Simulation summary

Task: estimate the transition-state theory on r2SCAN+rVV10 result for the reaction Ru(tmm)(CO)3 → C7H5O3Ru* + H* (by C-H scission; Ru(tmm)(CO)3 = tricarbonyl(trimethylenemethane)ruthenium) at a full inhibitor layer of trimethoxy(propyl)silane (bound by Si(nPr)(OMe)3 → SiC5H13O2* + CH2O* + ½ H2; 2.0 per nm²), less one molecule per cell, on bare W(110) (1.48 nm² cell, gas at 10 Pa) (remark: not checked against measurements; the reference layer relaxed to a lower form; with estimated vibrations).
Answer: Arrhenius activation energy of the reaction from the adsorbed state (250 °C) 0.14 eV, log10 of the prefactor of the reaction from the adsorbed state in s⁻¹ (250 °C) 13.1, log10 of the rate constant of the reaction from the adsorbed state in s⁻¹ (250 °C) 11.8, log10 of the reverse rate constant in s⁻¹ (250 °C) 4.9 and log10 of the reaction probability per collision (250 °C) 0.0

Task: estimate the ωB97M-V/SMD//B3LYP-D4 result for the third transition state in the aqueous cleavage of the Si-Si bond of SiH2-SiH2 in the ring SiH2(SiH2)5 (a cluster model of amorphous silicon) by water (3 further explicit waters, in pure water, associative path; at this point: 2 H transfers).
Answer: intrinsic atomic orbital charge on the central Si 0.85 e and intrinsic atomic orbital charge on the leaving Si -0.13 e